With PBEsol on r2SCAN geometries, we obtain for Se substituting for Ta at the (112) coherent twin boundary in Ta (space group Im3̄m) (laterally displaced from the ideal structure) (remark: not checked against measurements; the reference site may not be converged) a segregation energy at the site closest to the fault plane (negative = bound) of -0.231 eV and a segregation energy at the lowest-energy site near the fault (negative = bound) of -0.338 eV.
Calculations on S on Pt's site at the intrinsic stacking fault on (111) in Pt (space group Fm-3m) with PBEsol on r2SCAN geometries (remark: not checked against measurements; a lower structure may be missing) yield a segregation energy at the site closest to the fault plane (negative = bound) of -0.193 eV.